We ran r2SCAN+rVV10 shifted to the HSE06 gap on Sr2PbCdCl8 (P2/m) and found that its long-wavelength limit of the optical refractive index n∞ is 1.79, its high-frequency dielectric constant is 3.19, its refractive index n (λ = 589 nm) is 1.82, its optical anisotropy Δn in the long-wavelength limit is 0.064, its 589 nm birefringence is 0.070 and its νd is 31.
We ran r2SCAN+U shifted to the HSE06 gap on Ca2VO4 (Pbam) and found that its refractive index at 589 nm for light polarized along a is 2.03, its index of refraction for b-polarized light (589 nm) is 2.14 and its real part of the refractive index for E ∥ c at 589 nm is 2.11.
When CsRbNpBr6 (P-31c) is calculated with r2SCAN+rVV10, the VB effective density of states at 300 K is 4.2e+20 per cm³, the spacing between the uppermost valence band and the next one of like spin is 0.00 eV and the ΔE to VB top of opposite spin is 0.48 eV.
We ran DFT-r2SCAN on La2MgFeC (P4/mmm) and found that its La 5d orbital occupancy per atom is 2.5, its barycentre of the filled part of the La 5d band referenced to the Fermi energy is -1.56 eV, its La 4f orbital occupancy per atom is 0.2, its barycentre of the filled part of the La 4f band referenced to the Fermi energy is -1.27 eV, its Fe 3d orbital occupancy per atom is 6.6 and its barycentre of the filled part of the Fe 3d band referenced to the Fermi energy is -2.19 eV.
When MnCu5Sn2 (P4/mmm) is calculated with DFT-r2SCAN, the L* value is 82, the a* is -1, the b* value is 4 and the C* value in CIELAB color space is 4.
We ran r2SCAN+rVV10 on C16H16Se2 (P2_1/c) and found that its shortest C–H distance is 1.08 angstrom, its shortest C–C distance is 1.38 angstrom and its shortest C–Se distance is 1.96 angstrom.
When Rb2In2As2O7 (P-3m1) is calculated with DFT-r2SCAN, the me* is 0.96 m_0.
When Ni3Rh8 (C2/m) is calculated with DFT-r2SCAN, the N(EF) is 1.23 per eV per atom.
We ran DFT-r2SCAN on Sc3Au4Si2 (C2/m) and found that its mean atoms-in-molecules (AIM) charge on Sc is 1.66 e, its mean atoms-in-molecules (AIM) charge on Au is -1.30 e and its mean atoms-in-molecules (AIM) charge on Si is 0.10 e.
We ran DFT-r2SCAN on Yb2Co12P7 (P-6) and found that its magnetisation μ0M is 0.36 T and its P(EF) is 61 %.
We ran DFT-r2SCAN on Ba5Zn (C2/m) and found that its single-crystal elastic constant C44 is 7.0 GPa, its single-crystal elastic constant C55 is 6.3 GPa, its single-crystal elastic constant C66 is 5.7 GPa, its single-crystal elastic constant C15 is 0.6 GPa, its single-crystal elastic constant C25 is -2.0 GPa and its single-crystal elastic constant C35 is 0.0 GPa.
When C2H8BiGeNS4 (P2_1) is calculated with r2SCAN+rVV10, the ρ_calc is 3.25 g/cm^3.
When Nb4Cr5MnFe2 (Amm2) is calculated with DFT-r2SCAN, the shortest Fe–Fe distance is 2.38 angstrom, the shortest Cr–Cr distance is 2.41 angstrom, the shortest Cr–Fe distance is 2.42 angstrom, the shortest Cr–Mn distance is 2.45 angstrom, the shortest Nb–Fe distance is 2.83 angstrom and the shortest Nb–Cr distance is 2.84 angstrom.
We ran r2SCAN+rVV10 on Y6Sb3TeSe2 (C2/m) and found that its real part of the dielectric function at 633 nm is 6.1 and its absorptive part ε2 of the complex permittivity for 633 nm light is 4.4.
We ran r2SCAN+rVV10 on C28H28CoN2O12 (P-1) and found that its C 2p orbital occupancy per atom is 2.6, its centroid of the occupied C 2p PDOS (E_VBM = 0) is -6.21 eV, its O 2p orbital occupancy per atom is 4.8 and its centroid of the occupied O 2p PDOS (E_VBM = 0) is -4.63 eV.
We ran DFT-r2SCAN on AlTa7N8 (Fm-3m) and found that its Al 3p orbital occupancy per atom is 0.6, its barycentre of the filled part of the Al 3p band referenced to the Fermi energy is -8.01 eV, its Ta 5d orbital occupancy per atom is 3.4, its barycentre of the filled part of the Ta 5d band referenced to the Fermi energy is -4.68 eV, its N 2p orbital occupancy per atom is 4.2 and its barycentre of the filled part of the N 2p band referenced to the Fermi energy is -6.69 eV.